Calculated properties

Co3Cu (P-6m2)
functional: r2SCAN
magnetic moment per atom: 1.3 μB per atom

Sc₄Zr (I4/m)
functional: HSE06
average DOS within approximately ±0.2 eV of the Fermi level: 1.000 states/eV per atom